Calculated properties

[rVV10] monoclinic ordered Hf0.5Ti0.5AsBr (#6): average electron effective mass = 1.09 m_0
[PBEsol] InAlO3 (R3c), Zn substituting for Al, 1 in 8: total spin magnetic moment of the cell = 1 Bohr magnetons, largest on-site spin moment = 0.094 Bohr magnetons
[r2SCAN] orthorhombic RhIrO4 (100) surface (#65), 6.4 Å slab: workfunction = 6.52 eV
[PBEsol] SnGeSi (P3m1), Ga substituting for Sn (next to 4 Si), 1 in 8: density of states within about 0.4 eV of the Fermi energy = 0.127 states/eV per atom